The band of the antisymmetric N-H stretch of NH2 bonded to Hf (one mode per cell) at the reacting site after the step O-HfBr3* + NH3 → O-HfBr2(NH2)* + HBr (earlier: HfBr4 binds at O-H and loses Br as HBr) on α-cristobalite SiO2(101) with 4.9 single silanols per nm² (1.6 nm² cell) was studied in DFT-PBEsol (remark: not checked against measurements; another conformer than in r2SCAN+rVV10; the product may have lower forms; rough, from few k-points), where its infrared intensity (per cell, summed over both in-plane directions) equals 6.3 km/mol.